crystal & symmetry & system & functional & remark & result \\
\hline
Si & - & aluminum interstitial defect, charge +2, spin 1/2, about Td symmetry & HSE06 & - & total spin population on the Al atoms 0.22 electrons; total spin population on the Si atoms 0.77 electrons \\
sulfur solute at the Σ3[1-10](112) symmetrical tilt grain boundary in body-centered cubic molybdenum & - & one solute atom per 0.73 nm² & RPBE & only its sign in r2SCAN was checked against measurements & solute-induced change in the work of separation per solute atom in the Rice-Wang model, solute staying where cleavage leaves it (negative = embrittling) -2.92 eV \\
In-Ga-Zn oxide (amorphous, 1:3:6 metal atomic ratio) & - & O atom (neighbours Ga at 1.85 Å (which has 4 O), Zn at 2.01 Å (4 O), Zn at 2.04 Å (3 O), Zn at 2.29 Å (4 O); 3.11 Å from the defect) at an O vacancy (charge 0; the missing O was bonded to 1 In and 2 Zn; nearest metals Zn at 1.6 Å, Zn at 1.7 Å, In at 1.9 Å, Zn at 3.0 Å and Zn at 3.0 Å) & r2SCAN with half a core hole & such values missed their lab check; a learned potential made the glass & shift in the O K-edge absorption threshold with respect to the same atom without the defect -0.32 eV; shift of the intensity-weighted mean energy of the O K-edge absorption vs. the same atom with the defect absent -0.16 eV \\
N/F-substituted CaTiO3 in the perovskite structure (1 O-site N and 1 O-site F per 8 f.u.) & - & lowest arrangement found, stress-free, space group P1, pseudocubic axes a ≤ b ≤ c, single domain at 0 K and fixed strain & PBEsol & the same calculation in r2SCAN+rVV10 missed its lab check; functionals disagree on how polar it is; the cell is polar, so this may be a frozen ferroelectric's response; r2SCAN+rVV10 overestimates undoped CaTiO3's permittivity & smallest principal component of the static permittivity tensor 99.4; intermediate principal value of the static permittivity tensor 126; highest principal value of the static permittivity tensor 177 \\
wurtzite AlN doped with Zr (12.5% of cation sites), charge-compensated by cation vacancies (4.17% of cation sites) & - & stress-free, one quasi-random Al40Zr6N48 cell & PBEsol & the same calculation in r2SCAN+rVV10 missed its lab check & thickness-extensional coupling factor squared, k_t² 16.6 % \\
Ni(CO)3···HI precursor complex on the gas-phase oxidative-addition pathway to NiHI(CO)3 & - & singlet & ωB97M-V//ωB97X-D3(BJ) (ωB97X-V for some structures) & not checked against measurements & enthalpy relative to the separated reactants at 298 K -24.9 kJ/mol \\
aqueous [Ru(C6H4NO2)(H2O)4]²⁺ & - & octahedral, doublet, ligand bound by 1 carboxyl O and 1 ring N; ligand, in any protonation state: picolinate & B3LYP-D4/C-PCM with no outer waters & - & distance from the Ru center to the coordinated carboxyl oxygen 1.972 Å; ruthenium–ring nitrogen bond length 2.033 Å; shortest Ru–OH2 bond length 2.040 Å; d_max(Ru–OH2) 2.136 Å \\
In-Ga-Zn oxide (amorphous, 2:2:1 metal atomic ratio) & - & Ga atom (bonded to 6 O; 3.16 Å from the defect) at interstitial H (charge +1; as a hydroxyl; nearest metals Ga at 2.4 Å, Zn at 2.6 Å, In at 2.7 Å, Ga at 2.8 Å and In at 2.9 Å) & r2SCAN & not checked against measurements; a learned potential made the glass; without the cell's charged background, about 0.2 eV higher per unit of positive charge; with the core hole its sign may differ & initial-state contribution to the Ga 1s binding energy shift from the average over Ga atoms in the defect-free film -0.26 eV; initial-state contribution to the Ga 1s binding energy shift, referenced to the same atom with no defect present 0.09 eV \\
Ru2Si & Pnma & substitutional chlorine on the ruthenium site, the 4c Ru site whose nearest neighbor is Si at 2.44 Å & r2SCAN & not checked against measurements & formation energy above that of the most favorable Cl site, at the Ru-rich extreme where the formation energy of a native defect falls to zero 1.10 eV; formation energy above that of the most favorable Cl site, at the Si-rich extreme where the formation energy of a native defect falls to zero 0.22 eV; ΔEf relative to the most stable Cl site (midpoint chemical potentials) 0.22 eV \\
magnesium–iron neutral-atom pair in isolation & - & lowest electronic state found, relative to the separate atoms & scalar-relativistic ωB97M-V & not checked against measurements & E_int at R = 1.6 Å 5.668 eV; E_int at R = 1.8 Å 2.843 eV; E_int at R = 2 Å 1.402 eV; E_int at R = 2.2 Å 0.719 eV; E_int at R = 2.4 Å 0.381 eV \\
H abstraction from adsorbed SiH2OC(CH3)(CHC(CH3)(O)), giving SiHOC(CH3)(CHC(CH3)(O))* + H*, on Rh(211) & - & - & harmonic transition-state theory on r2SCAN+rVV10//rev-vdW-DF2 & the same calculation in rev-vdW-DF2 missed its lab check on barriers; a bond is so stretched that an adsorbate may be little more than its pieces; the slab's lower magnetic state isn't used & log10(k_rev/s⁻¹) at 300 °C, per site at unit coverages 5.7 \\
gas-phase reaction Zn(OEt)2 + H2O → Zn(OH)(OEt) + EtOH & - & - & transition-state theory on PBE0-D3(BJ) & not checked against measurements; the saddle lies below the separated products; the reactants first form a complex; the barrier from the reactants' complex may be much higher & log10(k′/s⁻¹), with k′ the pseudo-first-order rate constant at 100 Pa co-reactant and 200 °C 4.9; log10(k′/s⁻¹), with k′ the pseudo-first-order rate constant at 100 Pa co-reactant and 300 °C 4.4; log10(k′/s⁻¹), with k′ the pseudo-first-order rate constant at 100 Pa co-reactant and 400 °C 4.1 \\
amorphous InGaZnO4 & - & Zn atom (bonded to 4 O at 1.94 to 1.99 Å), defect-free, quenched sample 5 & r2SCAN with semicore states & such values missed their lab check; a learned potential made the glass & C_Q(⁶⁷Zn) 25.0 MHz \\
OH-terminated amorphous SiO2 (4.1 OH/nm²) & - & reaction O-H* + O-HfI3* → (O)2HfI2* + HI (later ligand exchange; following O-H* + HfI4 → O-HfI3* + HI; the grafted Hf is bonded to one O and one OH of the surface), 1.45 nm² cell & transition-state theory on r2SCAN+rVV10 & this method missed its lab check on barriers; one patch of a glass that a learned potential made; the products lie above the transition state & log10 of the rate constant in s⁻¹ at 100 °C 7.7; log10 of the rate constant in s⁻¹ at 200 °C 8.9; log10 of the rate constant in s⁻¹ at 300 °C 9.6; log10 of the rate constant in s⁻¹ at 400 °C 10.2 \\
monoclinic HfO2 & P2_1/c & substitutional nitrogen on the oxygen site paired with a hydrogen interstitial defect, charge 0, at a 3-fold site of O, C1 symmetry, local vibrational mode: the highest of 2, mainly a stretch of N-H & r2SCAN & - & fraction of the mode's kinetic energy localized on the defect's H atom 0.94; fraction of the mode's kinetic energy localized on the defect's N atom 0.06 \\
(2×2) phase of fcc-site O on Ir(111) at 1/4 ML coverage & - & N atom (bonded to N, and to Ir of the surface) of intact adsorbed N2O, coverage 0.98 per nm² & RPBE ΔSCF on r2SCAN+rVV10 geometries & not checked against measurements; at best metastable, as a reacted form is lower & change in N 1s binding energy from that of N bonded to N in N2O vapour, after adding the surface's pre-adsorption work function -2.30 eV \\
TaC & Fm-3m & vacancy-mediated silicon diffusion, on Ta's site, paired with a vacancy of Ta & optB86b-vdW on r2SCAN geometries & the same calculation in r2SCAN missed its lab check; a saddle isn't fully relaxed & activation energy for diffusion with a frozen-in vacancy concentration 4.38 eV \\
short-circuited CoSi2/o-HfO2/CoSi2 heterostructure (polar Pca2_1 phase, Si-terminated electrodes, all layers (111)-oriented) & - & 6 cation planes thick, fluorite-type CoSi2 strained to fit the film, abrupt single-domain model, polarization counted from cubic fluorite & PBEsol on r2SCAN+rVV10 geometries & the same calculation in HSE06 missed its lab check; the electrode is strained by up to 5.3% & Schottky barrier for electrons ΦBn (P away from the contact) 1.50 eV; Φn (P pointing toward the interface) 1.78 eV; Schottky barrier for holes ΦBp (P away from the contact) 2.88 eV; Φp (P pointing toward the interface) 2.60 eV \\
clean NiSi(010) surface (indexed in Pnma with b as the shortest axis) & - & O atom (bonded to C) of intact adsorbed CO, coverage 0.89 per nm² & r2SCAN ΔSCF on r2SCAN+rVV10 geometries & its lab check passed, but had no case like this; the thin slab distorts; the surface is metastable, as it has a lower form & binding energy of the O 1s photoemission line (zero at the Fermi level, calibrated using one measured line) 532.78 eV \\
pristine Ru(0001) & - & surface Ru atom (bonded to 9 Ru, and to O of the adsorbate; level with the adsorbate-free surface's top heavy atom) beside intact adsorbed BuOH, coverage 0.99 per nm² & RPBE ΔSCF on r2SCAN+rVV10 geometries & its lab check passed, but had no case like this & binding energy of the Ru 3d5/2 photoemission line (zero at the Fermi level, calibrated using one measured line) 279.81 eV; binding energy offset of the ruthenium 3d5/2 photoemission peak from the substrate's own peak -0.18 eV \\
amorphous Al2O3 surface at a coverage of 7.2 OH per nm² & - & C atom (bonded to 3 H and C) of intact adsorbed Si(nPr)Cl3, coverage 0.90 per nm² & r2SCAN ΔSCF on r2SCAN+rVV10 geometries & not checked against measurements; one small patch, and a learned potential made the glass; the surface is metastable, as it has a lower form; at best metastable, as a reacted form is lower; a bond of the surface opens & core-level C 1s binding-energy shift (relative to C bonded to 3 H and C in gaseous Si(nPr)Cl3) -1.01 eV; initial-state part of the C 1s shift (relative to C bonded to 3 H and C in gaseous Si(nPr)Cl3) -0.30 eV; final-state (screening) part of the C 1s shift (relative to C bonded to 3 H and C in gaseous Si(nPr)Cl3) -0.71 eV \\
ScCd3 & P6_3/mmc & r2SCAN structure & LAK & - & ρλ along the a axis at constant λ 15.4 ×10⁻¹⁶ Ω m²; ρλ along the c axis at constant λ 13.2 ×10⁻¹⁶ Ω m²; resistivity × mean free path (constant MFP, based on direction-averaged conductivity) 14.6 ×10⁻¹⁶ Ω m² \\
B3-type ZnO with Mg at 4.17% cation-site occupancy & - & stress-free, one quasi-random Zn46Mg2O48 cell & HSE06 on r2SCAN+rVV10 geometries & not checked against measurements & energy difference from the wurtzite phase, E − E_wurtzite 23.9 meV per formula unit \\
Co(CH3NC(CH3)NCH2) surface species on the (0001) facet of Co & - & - & rev-vdW-DF2 & this method missed its lab check & formation energy referenced to solid Co and gas-phase CH4, NH3 and H2 4.38 eV \\